DFT results

Task: estimate the ωB97M-V//PBE0-D3(BJ) result for gaseous MoOCl2.
Answer: ground-state spin multiplicity 3

Task: estimate the transition-state theory on optB88-vdW//r2SCAN+rVV10 (no better than guessing on published processes) result for the initial uptake of tetrakis(tert-butoxo)hafnium after the inhibitor trimethoxy(propyl)silane (100 Pa; a full layer wherever it stays) on bare Cu(111) vs. a-SiO$_2$ (4.1 OH/nm²) (precursor gas at 10 Pa) (remark: r2SCAN+rVV10 missed its lab check on sticking probabilities; first steps on ideal surfaces, not a film's selectivity; one patch of a glass that a learned potential made; the limits are for a further step that takes 1 s or no time; the slab has a lower form; this approach missed its lab check on selectivity).
Answer: lower limit of log10 of the uptake rate on Cu(111) over that on SiO2 (250 °C) 43.1, lower limit of log10 of the uptake rate on Cu(111) over that on SiO2 (350 °C) 35.0, upper limit of log10 of the uptake rate on Cu(111) over that on SiO2 (250 °C) 46.1 and upper limit of log10 of the uptake rate on Cu(111) over that on SiO2 (350 °C) 39.4

Task: estimate the ωB97M-V//ωB97X-D3(BJ) result for P(OH)(g) + e⁻ → P(g) + OH⁻(g) (remark: not checked against measurements).
Answer: thermochemical threshold energy at 0 K 2.12 eV

Q: What does r2SCAN-D4//ωB97X-D3(BJ) give for IrCl2⁺ formation from gas-phase IrOCl2 (e⁻ + IrOCl2 → IrCl2⁺ + O + 2e⁻) (remark: not checked against measurements)?
A: The thermochemical threshold energy at 0 K is 14.37 eV.

Task: estimate the G₀W₀@r2SCAN + r2SCAN relaxation energies result for carbon-site hydrogen in 4H-silicon carbide (Wyckoff 2a site, 4-fold coordinated by Si, mean neighbour distance 1.89 Å) (remark: an unsure finite-size correction; the host's gap may be too narrow; not converged with the cell's size; not checked against measurements).
Answer: transition level above valence band (+3/+1) 0.92 eV

Q: What does transition-state theory on optB88-vdW//r2SCAN+rVV10 (no better than guessing on published processes) give for the initial uptake of MoO2Cl2 after the inhibitor (dimethylamino)trimethylsilane (100 Pa; a full layer wherever it stays) on bare Mo(110) vs. a-TiO$_2$ (4.1 OH/nm²) (precursor gas at 10 Pa) (remark: r2SCAN+rVV10 missed its lab check on sticking probabilities; first steps on ideal surfaces, not a film's selectivity; one patch of a glass that a learned potential made; this approach missed its lab check on selectivity; uptake on Mo(110) may be too high; uptake on TiO2 may be too low)?
A: The log10 of the uptake rate on Mo(110) over that on TiO2 (250 °C) is 12.9.

Task: estimate the PBE0-D3(BJ)/SMD//B3LYP-D4 result for H$_3$O⁺-assisted Si–O scission of Si(NH$_2$)$_2$(OH)-OSiH$_3$ (SiON cluster model) by HF in water (with 3 extra water molecules treated explicitly, 1 mol L⁻¹ preassembled etchant, via an associative pathway) (remark: this method missed its lab check).
Answer: Gibbs energy of the third intermediate relative to the separated reactants (adduct, 25 °C) -101.1 kJ/mol, Gibbs energy of the fourth intermediate relative to the separated reactants (adduct, 25 °C) -75.5 kJ/mol, Gibbs energy of the fifth intermediate relative to the separated reactants (adduct, 25 °C) -77.3 kJ/mol, Gibbs energy of the sixth transition state relative to the separated reactants (Si-O breaks, 25 °C) -64.3 kJ/mol and Gibbs energy of the product complex relative to the separated reactants (25 °C) -97.9 kJ/mol

Q: What does HSE06 ΔSCF on r2SCAN+rVV10 geometries give for a C atom (bonded to 2 H, C and Ru; one of 2 alike) of gaseous (2,4-dimethylpentadienyl)(ethylcyclopentadienyl)ruthenium (Ru(EtCp)(dmpd)) (isolated molecule) (remark: its lab check passed, but lacked some of these elements)?
A: The core-level C 1s binding energy (from the vacuum level, calibrated to one measured line) is 289.07 eV and the core-level C 1s binding-energy shift (relative to C bonded to 4 H in gaseous CH4) is -1.77 eV.

Task: estimate the HSE06 ΔSCF result for a Si atom (bonded to 2 O at 1.64 to 1.65 Å and 2 Si at 2.31 to 2.33 Å; 0.9 Å into the Si0.5Ge0.5 from the interface) in a stack of SiO$_2$/Si$_{0.5}$Ge$_{0.5}$(001) system with the in-plane lattice parameter fixed to that of Si (remark: atoms' shifts narrowly missed their lab check; one small model of the interface; the alloy is an ordered stand-in; the frozen core made Si's shifts 12% too large in test molecules).
Answer: core-level Si 2p binding-energy shift (relative to the mean line inside the Si0.5Ge0.5) 1.65 eV

Task: estimate the HSE06 ΔSCF on r2SCAN geometries result for an O atom (neighbours Ga at 1.84 Å (which has 4 O), Zn at 1.88 Å (3 O), Ga at 1.98 Å (3 O); 3.1 Å from the defect) at an O vacancy (charge 0; the missing O was bonded to 1 Ga and 2 Zn; nearest metals Ga at 1.5 Å, Zn at 1.7 Å, Zn at 2.8 Å, In at 3.1 Å and Ga at 3.6 Å) in reduced-density amorphous InGaZnO$_4$ (ρ = 4.75 g cm⁻³) (remark: not checked against measurements; a learned potential made the glass).
Answer: core-level O 1s binding-energy shift (relative to its element's mean in the defect-free film) 0.67 eV

Task: estimate the HSE06 result for a pair made of the oxygen vacancy and the hafnium vacancy in polar orthorhombic hafnia (Pca2$_1$, #29) (charge -3, spin 1/2, on the O site with 3 Hf at a mean 2.10 Å, about C1 symmetry, nucleus: O with 2 Hf at 1.93 to 1.99 Å, 3.16 Å from the atom with the most spin) (remark: the electron may be partly the host's own).
Answer: principal ¹⁷O hyperfine value (smallest in size) -8.80 MHz, principal ¹⁷O hyperfine value (middle in size) -8.95 MHz, principal ¹⁷O hyperfine value (largest in size) -13.3 MHz and core-polarization part of the isotropic ¹⁷O hyperfine coupling 0.96 MHz

Q: What does r2SCAN+rVV10 give for the band of the O-H stretch of OH bonded to Hf and In (one mode per cell) at the reacting site after the step O-H* + HfCl4 → O-HfCl3* + HCl on bixbyite In$_2$O$_3$(111) hydroxylated to 3.4 bridging OH groups per nm² (lateral cell size 1.8 nm²) (remark: such values missed their lab check in r2SCAN+rVV10; the product may have lower forms)?
A: The harmonic wavenumber is 3760 cm-1, the anharmonic wavenumber (Morse estimate) is 3573 cm-1 and the harmonic wavenumber with D in place of H is 2736 cm-1.

Q: What does ωB97X-D3(BJ) give for the ZrHF$_3$···Al(CH$_3$)$_2$F product complex formed by gas-phase ligand exchange between ZrF$_4$ and AlH(CH$_3$)$_2$ (in the singlet electronic state)?
A: The Zr-F distance (bond that the reaction breaks) is 2.14 Å, the Zr-F Mayer bond order (bond that the reaction breaks) is 0.39, the Al-H distance (bond that the reaction breaks) is 4.03 Å, the Al-H Mayer bond order (bond that the reaction breaks) is 0.00, the Zr-H distance (bond that the reaction forms) is 1.83 Å and the Zr-H Mayer bond order (bond that the reaction forms) is 0.98.

Q: What does ωB97M-V//ωB97X-D3(BJ) give for gaseous Si(allyl)Me3 (name: (allyl)trimethylsilane) (remark: not checked against measurements)?
A: The vertical ionization energy is 8.88 eV and the adiabatic ionization energy is 8.18 eV.

Task: estimate the r2SCAN on r2SCAN+rVV10 geometries result for an unsupported ($\bar{1}$01) nanosheet comprising 8 cationic layers of m-Hf$_{0.5}$Zr$_{0.5}$O$_2$ (P21/c) (alternating Hf/Zr planes, under -3% in-plane biaxial strain, no adsorbates) (remark: not checked against measurements).
Answer: surface energy (mean of both faces, relative to the equally strained crystal) 1.46 J/m2, energy relative to the bulk monoclinic (P21/c) phase without strain 447.1 meV per cation, energy of the equally strained crystal that it was cut from relative to the bulk monoclinic (P21/c) phase without strain 71.8 meV per cation and magnitude of the difference between its faces' vacuum levels 0.00 eV

Task: estimate the r2SCAN+rVV10 result for the etch step *AlF + *NH + HF(g) + HF(g) → *AlF-F + *NH-H + HF(g) (HF splitting its H-F bond over AlF and NH, with a second HF as the proton's relay) on AlN(10-10), with one F on each top Al and one H on each top N (0.93 nm² cell) (remark: not checked against measurements).
Answer: co-adsorption energy of both molecules before reaction (negative if bound) -1.11 eV, reaction energy (from the separated reactants to the separated products) 1.19 eV, reaction energy (from the separated reactants to the separated products, at the best site found) 0.85 eV and reaction energy (from the separated reactants to the adsorbed products, before desorption) 0.54 eV

Q: What does PBE0-D3(BJ) give for the gas-phase reaction TiEt(OMe)3 → TiH(OMe)3 + C2H4 (remark: not checked against measurements)?
A: The reaction enthalpy at 298 K is 138.0 kJ/mol and the reaction entropy at 298 K and 1 bar is 142 J/(mol K).

Q: What does LAK ΔSCF on r2SCAN geometries give for an In atom (with a share of the trapped electrons; neighbours O at 2.12, 2.14, 2.23 and 2.33 Å; nearest metal Zn at 2.57 Å; 2.33 Å from the defect) at interstitial H (charge -1; as a hydroxyl; nearest metals In at 2.3 Å, Zn at 2.4 Å, In at 2.6 Å, In at 2.7 Å and In at 3.4 Å) in a-In–Ga–Zn–O with cation ratio In:Ga:Zn = 4:1:1 (remark: not checked against measurements; a learned potential made the glass; it may ionize in a larger cell; metals trap two of the electrons, and in HSE06 such forms are almost never as stable as charge +1; includes a lasting rearrangement of the glass; without the cell's charged background, about 0.2 eV higher per unit of positive charge)?
A: The core-level In 3d binding-energy shift (relative to its element's mean in the defect-free film) is -0.77 eV.

Task: estimate the ωB97M-V//ωB97X-D3(BJ) result for the reaction GeH$_3$I(g) → GeH$_3$(g) + I(g) (remark: not checked against measurements).
Answer: bond dissociation energy at 0 K 2.74 eV

Task: estimate the ωB97M-V with measured sublimation enthalpies result for the reaction RuO$_4$(g) + 8/3 NH$_3$(g) → Ru(s) + 4/3 N$_2$(g) + 4 H$_2$O(g) (remark: this method missed its lab check).
Answer: reaction enthalpy at 298 K -8.18 eV

Q: What does harmonic transition-state theory on r2SCAN+rVV10//rev-vdW-DF2 give for the dissociation of adsorbed SiHCH$_3$ into adsorbed CH$_3$ and SiH on Si-terminated ZrSi$_2$(021) (lattice parameters c < a < b) (remark: the same calculation in rev-vdW-DF2 missed its lab check on barriers)?
A: The log10 of the forward rate constant in s⁻¹ (200 °C) is -3.8, the log10 of the forward rate constant in s⁻¹ (300 °C) is -0.9, the log10 of the forward rate constant in s⁻¹ (400 °C) is 1.1 and the log10 of the backward rate constant in s⁻¹ (300 °C, per site at unit coverages) is -5.4.

Task: estimate the transition-state theory with Eckart tunneling on ωB97M-V//ωB97X-D3(BJ) result for the gas-phase silylation Ti(N(CH3)2)2Cl2 + SiH4 → Ti(N(CH3)2)(SiH3)Cl2 + HN(CH3)2 (remark: not checked against measurements).
Answer: log10 of the rate constant in cm³ molecule⁻¹ s⁻¹ (100 °C, high-pressure limit) -34.7, log10 of the rate constant in cm³ molecule⁻¹ s⁻¹ (200 °C, high-pressure limit) -30.3, log10 of the rate constant in cm³ molecule⁻¹ s⁻¹ (300 °C, high-pressure limit) -27.4 and log10 of the rate constant in cm³ molecule⁻¹ s⁻¹ (400 °C, high-pressure limit) -25.3

Q: What does B2GP-PLYP-D3(BJ)//ωB97X-D3(BJ) give for gaseous C2H3 (name: vinyl radical)?
A: The adiabatic ionization energy is 8.57 eV and the adiabatic electron affinity is 0.60 eV.

Task: estimate the r2SCAN+rVV10 result for the band of the Hf-O stretch of OH bonded to Hf (mixed with the motion of the slab's own bonds; the highest in wavenumber of 3 such; one mode per cell) at the reacting site before the step Hf-O-H* + ZrCl4 → Hf-O-ZrCl3* + HCl (earlier: HfCl4 binds at O-H and loses Cl as HCl, then H2O replaces the grafted group's Cl with OH, releasing HCl (three times)) on (101) surface of α-cristobalite SiO$_2$ with 4.9 Q³ silanols/nm² (lateral cell size 1.6 nm²) (remark: not checked against measurements; less sure, as it couples to atoms that were held).
Answer: infrared intensity (per cell, field normal to the surface) 66 km/mol

Task: estimate the PBEsol result for calcium- and hafnium-codoped wurtzite GaN, with 16.7% and 16.7% of cation sites occupied, respectively ((0001)-oriented film at +2% biaxial strain, single Ga$_{32}$Ca$_8$Hf$_8$N$_{48}$ special quasirandom structure, monodomain) (remark: not checked against measurements).
Answer: elastic constant C11 220 GPa, elastic constant C12 106 GPa, elastic constant C13 99 GPa, elastic constant C33 177 GPa and elastic constant C44 71 GPa

Task: estimate the r2SCAN+rVV10 result for Al in place of Hf at the 180° domain wall on (010) in polar orthorhombic (Pca21) Hf0.5Zr0.5O2 (with the tetragonal pattern reversed and the polar layers in register, which is locally Pbca, cations ordered in planes that alternate along c, at +1% biaxial strain across the polar axis, charge -1, defect at (0, 0, 0) of the non-polar parent's cell, one defect per 53 Å² of wall) (remark: not checked against measurements; uncorrected for its images' field, which can attract the wall).
Answer: binding energy to the wall (positive if they attract) 0.001 eV and size of its energy difference between the two domains 0.000 eV

Q: What does RPBE on rescaled r2SCAN geometries give for the N-O interstitial pair in Mo (molybdenum) (Im$\bar{3}$m, #229) (2.59 Å pair in a 108-site cell, first shells of 6 Mo for N and 4 Mo for O, 1 host atom common to both) (remark: not checked against measurements; the interaction reaches far, so further shells and periodic images may matter)?
A: The binding energy (positive if they attract) is 0.121 eV.

Task: estimate the optB88-vdW//rev-vdW-DF2 result for CH$_3$OH(a) → CH$_3$O(a) + H(a) on the W(110) facet (remark: not checked against measurements).
Answer: reaction energy (each species adsorbed separately) -1.46 eV

Task: estimate the rev-vdW-DF2 result for the reaction Ir(Me-amd)(CO)* → Ir(CO)* + Me-amd* on Al/Ir-terminated IrAl(110) (Me-amd: N,N'-dimethylacetamidinate).
Answer: Ir-N distance in the transition state (breaking bond) 2.89 Å, magnitude of the transition state's imaginary frequency (rigid slab) 136 cm-1, net Bader charge on the adsorbate in the transition state -1.40 e and zero-point correction to the forward barrier -0.02 eV

Task: estimate the HSE06 (partly with r2SCAN force constants) + T-matrix and Boltzmann transport result for the hydrogen interstitial in rock-salt magnesium oxide (defects of charge -1, ignoring scattering from mobile carriers) (remark: the same calculation in r2SCAN missed its lab check on dopants that give free carriers; the defect's scattering is probably a little low).
Answer: lattice thermal conductivity at 300 K (1e17 defects/cm³) 54.8 W/(m K), lattice thermal conductivity at 300 K (1e18 defects/cm³) 54.6 W/(m K), lattice thermal conductivity at 300 K (1e19 defects/cm³) 52.7 W/(m K), lattice thermal conductivity at 300 K (1e20 defects/cm³) 41.3 W/(m K) and lattice thermal conductivity at 300 K (1e21 defects/cm³) 19.8 W/(m K)

Task: estimate the HSE06 on r2SCAN geometries result for an O atom (bonded to 2 In and 1 Zn; 2.99 Å from the defect) at interstitial H (charge -1; as H on metal; nearest metals In at 1.8 Å, In at 1.9 Å, Ga at 3.1 Å, Ga at 3.3 Å and In at 3.3 Å) in a-In–Ga–Zn–O with cation ratio In:Ga:Zn = 10:1:1 (remark: such values missed their lab check; a learned potential made the glass; usually not the lowest form at this charge; includes a lasting rearrangement of the glass).
Answer: quadrupole coupling C_Q of ¹⁷O 5.57 MHz

Q: What does LDA give for rock salt GaN with Nd on 4.17% of the cation sites (stress-free, one quasi-random Ga46Nd2N48 cell) (remark: the same calculation in r2SCAN+rVV10 missed its lab check)?
A: The energy relative to the wurtzite phase is 822.8 meV per formula unit.